Computed values

rev-vdW-DF2 predicts that atomic H on Cp-precovered Ru(0001) (2.5 Cp/nm²) (lateral cell area: 1.59 nm²) has a shortest H–Ru bond length between adsorbate and surface of 1.91 Å.